Computed values

When Mg3NiO4 (Pm-3m) is calculated with PBEsol+SOC, the largest spin moment on one atom is 1.236 μB and the largest orbital moment on one atom, in size is 0.119 μB.
When NdHI2 (P63/mmc) is calculated with LDA, the largest spin moment on one atom is 3.108 μB.
When RbCeS2 (R-3m) (uniaxial [1-100] strain of -1.2%) is calculated with r²SCAN, the largest spin moment on one atom is 0.996 μB, the energy relative to the unstrained cell is 0.872 meV/atom and the uniaxial stress, positive in tension is -0.766 GPa.
We ran r²SCAN on Cu2NiSiO4 (P2/m) and found that its largest spin moment on one atom is 1.635 μB.
We ran HSE06 on rhombohedral V2O3 (+2.4% [0001] uniaxial strain, lateral dimensions fixed) and found that its largest spin moment on one atom is 1.685 μB, its energy relative to the unstrained cell is 6.573 meV/atom and its uniaxial stress, positive in tension is 8.521 GPa. When unstrained V2O3 (R-3c) is measured, the ordered moment is 1.2 μB (for V).
We ran GGA-PBEsol on AcCuTeO6 (P312) (shear strain of +2.4% between the [11-20] and [0001] directions) and found that its largest spin moment on one atom is 0.930 μB, its energy relative to the unstrained cell is 1.460 meV/atom and its shear stress is 1.427 GPa.
We ran SCAN on Pb2MnTeO6 (Fm-3m) (cell parameters taken from Ba2MnTeO6) and found that its largest spin moment on one atom is 4.528 μB.
When MnSc2S2Se2 (P1) is calculated with GGA-PBEsol, the largest spin moment on one atom is 4.014 μB.